Simulation summary

formula; symmetry; system; theory; remark; result
Si2N2O; Cmc21; B on Si's site next to N on O's site, charge -1, spin 1/2, about C1 symmetry, nucleus: O with 2 Si at 1.61 to 1.63 Å, 5.01 Å from the atom with the most spin; HSE06; -; "isotropic ¹⁷O hyperfine coupling a -2.97 MHz; axial ¹⁷O hyperfine coupling b (A∥ = a + 2b) -0.40 MHz; quadrupole coupling eQVzz/h of ¹⁷O -5.36 MHz; field-gradient asymmetry η 0.11; net spin on the atom (in its Voronoi cell) 0.002 electrons; net p spin on the atom (in its PAW sphere) 0.002 electrons"
alpha-aluminum oxide; -; Mn_Al, charge -1, spin 5/2, about C3 symmetry, nucleus: O with 3 Al at 1.80 to 1.92 Å and 1 Mn at 1.99 Å, 1.99 Å from the atom with the most spin, mean of 3 alike; DD-PBE0 on HSE06 geometries; -; "isotropic ¹⁷O hyperfine coupling a -6.59 MHz; axial ¹⁷O hyperfine coupling b (A∥ = a + 2b) -1.20 MHz; quadrupole coupling eQVzz/h of ¹⁷O 2.14 MHz; net spin on the atom (in its Voronoi cell) 0.069 electrons"
C-type yttria; -; nearest-neighbor Hf_Y–Zr_Y pair, charge +1, spin 1/2, on the Y site with 6 O at a mean 2.28 Å and the Y site with 6 O at a mean 2.28 Å, about C1 symmetry, nucleus: O with 4 Y at 2.23 to 2.30 Å, 4.45 Å from the atom with the most spin; DD-PBE0 on HSE06 geometries; -; "isotropic ¹⁷O hyperfine coupling a -11.1 MHz; axial ¹⁷O hyperfine coupling b (A∥ = a + 2b) -3.19 MHz; quadrupole coupling eQVzz/h of ¹⁷O -0.76 MHz; net spin on the atom (in its Voronoi cell) 0.055 electrons"
rutile GeO2; P42/mnm; Co on Ge's site, charge 0, spin 1/2, about D2h symmetry, nucleus: O with 3 Ge at 1.87 to 1.94 Å, 4.3 Å from the atom with the most spin, mean of 2 alike; PBEsol on HSE06 geometries; -; "isotropic ¹⁷O hyperfine coupling a 0.37 MHz; axial ¹⁷O hyperfine coupling b (A∥ = a + 2b) 0.39 MHz; quadrupole coupling eQVzz/h of ¹⁷O 8.00 MHz; net spin on the atom (in its Voronoi cell) -0.001 electrons"
tetragonal hafnium orthosilicate; I41/amd; nearest-neighbor B_Si–F_O pair, charge -1, spin 1/2, about Cs symmetry, nucleus: O with 1 B at 1.44 Å and 2 Hf at 2.13 to 2.24 Å, 1.44 Å from the atom with the most spin; HSE06; this charge is never the stable one; "isotropic ¹⁷O hyperfine coupling a -44.6 MHz; axial ¹⁷O hyperfine coupling b (A∥ = a + 2b) -5.74 MHz; quadrupole coupling eQVzz/h of ¹⁷O -4.27 MHz; field-gradient asymmetry η 0.87; net spin on the atom (in its Voronoi cell) 0.043 electrons; net s spin on the atom (in its PAW sphere) 0.005 electrons"
monoclinic ZrO2; P21/c; Al on Zr's site next to a vacancy of O, charge +2, spin 1/2, on the O site with 3 Zr at a mean 2.09 Å, about C1 symmetry, nucleus: O with 3 Zr at 2.02 to 2.23 Å, 2.58 Å from the atom with the most spin; r2SCAN on HSE06 geometries; in a test radical the isotropic part was over 25% off the all-electron value; "isotropic ¹⁷O hyperfine coupling a -17.6 MHz; axial ¹⁷O hyperfine coupling b (A∥ = a + 2b) -10.9 MHz"
ordered Hf0.5Zr0.5O2; Pc; nearest-neighbor Al_Zr–La_Hf pair, polar orthorhombic phase, Hf and Zr in alternate (001) planes, charge -1, spin 1/2, about C1 symmetry, nucleus: O with 1 Al at 1.88 Å, 1 Hf at 2.11 Å, 1 O at 2.11 Å and 1 La at 2.49 Å, with the most spin; r2SCAN on HSE06 geometries; "this charge is never the stable one; in a test radical the isotropic part was over 25% off the all-electron value"; "isotropic ¹⁷O hyperfine coupling a -80.1 MHz; axial ¹⁷O hyperfine coupling b (A∥ = a + 2b) -75.1 MHz"
m-hafnia; -; nearest-neighbor Sc_Hf–Sc_Hf pair, charge -1, spin 1/2, about C1 symmetry, nucleus: O with 2 Hf at 2.03 to 2.11 Å and 1 Sc at 2.06 Å, 2.81 Å from the atom with the most spin; HSE06; this charge is never the stable one; "isotropic ¹⁷O hyperfine coupling a -7.00 MHz; axial ¹⁷O hyperfine coupling b (A∥ = a + 2b) -6.52 MHz; quadrupole coupling eQVzz/h of ¹⁷O -0.83 MHz; field-gradient asymmetry η 0.75; net spin on the atom (in its Voronoi cell) 0.037 electrons; net s spin on the atom (in its PAW sphere) 0.001 electrons"
bixbyite In2O3; Ia-3; Be on In's site, charge 0, spin 1/2, on the In site with 6 O at a mean 2.19 Å, about C1 symmetry, nucleus: O with 3 In at 2.18 to 2.25 Å, with the most spin; r2SCAN on HSE06 geometries; "a lower, rearranged state exists; in a test radical the isotropic part was over 25% off the all-electron value"; "isotropic ¹⁷O hyperfine coupling a -92.8 MHz; axial ¹⁷O hyperfine coupling b (A∥ = a + 2b) -114 MHz"
wurtzite zinc(II) oxide; P63mc; nearest-neighbor Ag_Zn–Si_Zn pair, charge +2, spin 1/2, about C1 symmetry, nucleus: O with 3 Zn at 1.93 to 2.02 Å and 1 Ag at 2.09 Å, 2.09 Å from the atom with the most spin; PBEsol on HSE06 geometries; -; "isotropic ¹⁷O hyperfine coupling a -7.95 MHz; axial ¹⁷O hyperfine coupling b (A∥ = a + 2b) -17.5 MHz; quadrupole coupling eQVzz/h of ¹⁷O -1.26 MHz; net spin on the atom (in its Voronoi cell) 0.109 electrons"
zircon-type ZrSiO4; -; Y_Zr, charge +1, spin 1, about C1 symmetry, nucleus: O with 1 Si at 1.66 Å and 2 Zr at 2.13 to 2.81 Å, 5.08 Å from the atom with the most spin; DD-PBE0 on HSE06 geometries; -; "isotropic ¹⁷O hyperfine coupling a -27.9 MHz; axial ¹⁷O hyperfine coupling b (A∥ = a + 2b) -45.6 MHz; quadrupole coupling eQVzz/h of ¹⁷O -9.70 MHz; net spin on the atom (in its Voronoi cell) 0.567 electrons"
tetragonal SrTiO3; I4/mcm; Ru on Ti's site, charge +2, spin 1, about C1 symmetry, nucleus: O with 1 Ru at 1.87 Å, 1 Ti at 2.12 Å and 3 Sr at 2.71 to 2.81 Å, 1.87 Å from the atom with the most spin; HSE06; some of the distortion may be the host's own; "isotropic ¹⁷O hyperfine coupling a -3.21 MHz; axial ¹⁷O hyperfine coupling b (A∥ = a + 2b) -9.71 MHz; net spin on the atom (in its Voronoi cell) 0.084 electrons; net s spin on the atom (in its PAW sphere) 0.001 electrons; net p spin on the atom (in its PAW sphere) 0.062 electrons"